Computed values

| compound | symmetry | functional | result |
|---|---|---|---|
| BaNiCuZn | R3m | r2SCAN meta-GGA | Zn 3d electron count per atom (filled states) 10; occupied Zn 3d band center relative to the Fermi level -7.28 eV |
| HoPt$_2$In | P6$_3$/mmc | r2SCAN meta-GGA | V$_{zz}$(In) 16.2 ×10²¹ V/m²; η$_Q$(In) 0.00; magnitude of the In quadrupole coupling constant 303 MHz; highest In NQR frequency 50.5 MHz |
| C$_6$H$_6$N$_4$O$_8$ | P$\bar{1}$ | r2SCAN+rVV10 | B/G 1.72; longitudinal sound velocity 3.94 km/s; shear wave velocity 2.26 km/s; Debye velocity 2.51 km/s; θ$_D$ 365 K; κ$_{ph}$,min 1.1 W m-1 K-1 |
| Pd7Ga | Fm-3m | r2SCAN meta-GGA | absorption cross section per unit volume of a small sphere in water from 400 to 700 nm 18 μm²/μm³; absorption cross section per unit volume of a small sphere in water from 700 to 1350 nm 3.1 μm²/μm³ |
| PbCd(BO$_3$)$_2$ | R$\bar{3}$ | r2SCAN meta-GGA | cell volume per atom 11 A^3/atom |
| Dy$_2$MgSi$_2$ | P4/mbm | r2SCAN meta-GGA | elastic stiffness constant C$_{11}$ 143 GPa; elastic stiffness constant C$_{12}$ 45.0 GPa; elastic stiffness constant C$_{13}$ 56.6 GPa; elastic stiffness constant C$_{33}$ 145 GPa; elastic stiffness constant C$_{44}$ 87.1 GPa; elastic stiffness constant C$_{66}$ 76.1 GPa |
| C$_3$H$_6$AgClN$_4$ | Pnma | r2SCAN+rVV10 | formation enthalpy 0.0 eV per atom |
| Au6SiBi2 | Fm-3m | HSE06 hybrid DFT | calculated band gap in the presence of spin-orbit coupling 0.00 eV |
| C$_7$H$_{15}$ClN$_2$O$_4$ | P1 | r2SCAN+rVV10 | C 2p electron count per atom (filled states) 2.9; centre of gravity of the occupied C 2p states with respect to the top of the valence band -4.91 eV; H 1s electron count per atom (filled states) 0.7; centre of gravity of the occupied H 1s states with respect to the top of the valence band -5.21 eV; O 2p electron count per atom (filled states) 4.7; centre of gravity of the occupied O 2p states with respect to the top of the valence band -3.51 eV |
| WRuRhIr | Pmmm | r2SCAN meta-GGA | CIELAB lightness L* 86; CIELAB a* 1; b* coordinate in CIELAB colour space 1; chroma in the CIE L*a*b* colour space 1 |
| Ba$_3$ScB$_9$O$_{18}$ | P6$_3$/m | r2SCAN meta-GGA | B$_0$ 62 GPa |
| CsKOsBr6 | C2 | r2SCAN+rVV10 | separation of the two highest valence bands in the VBM spin channel 0.46 eV |